Simulation summary

Task: estimate the GGA-PBEsol result for NaPSe3 in P-1.
Answer: unit-cell parameter a 6.628 angstrom, unit-cell parameter b 6.711 angstrom, length of lattice vector c 7.206 angstrom, density ρ 3.837 g/cm^3, avg. NN distance r_NN 2.354 angstrom and shortest interatomic contact 2.157 angstrom

Task: estimate the r²SCAN result for the point defect N_{O} (3-fold site) in CaH2PbO2Br2 in Cm (substituted fraction x = 1/8).
Answer: unit-cell parameter a 11.55 angstrom, unit-cell parameter b 3.953 angstrom, length of lattice vector c 7.347 angstrom, mean separation between the doped site and its nearest neighbour (NN) 1.022 angstrom and change in average atomic volume 0.169 %

Q: What does r²SCAN give for the point defect Hg_{Al} in ZnGa8Al2 in Cmmm (substituted fraction x = 1/6)?
A: The unit-cell parameter a is 5.611 angstrom, the unit-cell parameter b is 5.563 angstrom, the length of lattice vector c is 12.57 angstrom, the ⟨d_NN⟩ (dopant site, 12-fold coordination) is 3.046 angstrom and the change in average atomic volume is 2.116 %.

Task: estimate the r²SCAN result for the point defect Si_{Ge} in LaIr2GeP in Cmme (substituted fraction x = 1/6).
Answer: unit-cell parameter a 5.900 angstrom, unit-cell parameter b 5.905 angstrom, length of lattice vector c 10.09 angstrom, ⟨d_NN⟩ (dopant site, 4-fold coordination) 2.454 angstrom and change in average atomic volume -0.451 %

Q: What does r²SCAN give for the point defect W_{Hf} (3-fold site) in Sc2Hf3N4 in P-3m1 (substituted fraction x = 1/12)?
A: The unit-cell parameter a is 3.184 angstrom, the length of lattice vector c is 12.91 angstrom, the ⟨d_NN⟩ (dopant site, 3-fold coordination) is 2.246 angstrom and the change in average atomic volume is -1.431 %.

Q: What does r²SCAN give for CuInTe2 in I-42d?
A: The unit-cell parameter a is 6.233 angstrom and the length of lattice vector c is 12.49 angstrom.
Measurements on CuInTe2 (I-42d) find a = 6.17 Å (chalcopyrite, 300 K).

Task: estimate the r²SCAN result for LuCuCoP2 in F222.
Answer: unit-cell parameter a 5.372 angstrom, unit-cell parameter b 5.382 angstrom, length of lattice vector c 9.473 angstrom, density ρ 8.716 g/cm^3, avg. NN distance r_NN 2.396 angstrom and average distance from P to its 5 nearest neighbors 2.267 angstrom

Q: What does r²SCAN give for Rh substituting for Fe in Ba3NbFe2O9 in P-3m1 (1 in 4)?
A: The unit-cell parameter a is 5.688 angstrom, the length of lattice vector c is 6.987 angstrom, the ⟨d_NN⟩ (dopant site, 6-fold coordination) is 2.024 angstrom and the change in average atomic volume is 0.560 %.